Compound	Symmetry	Method	Calculated density [g cm⁻³]	Average distance from each atom to its closest neighbor [angstrom]	a-axis lattice constant [angstrom]	Lattice constant c [angstrom]	avg. NN distance at the Pt site (8 neighbors) [angstrom]
MnPtP	P4/nmm, #129	PBEsol	11.46	2.233	3.691	5.979	2.547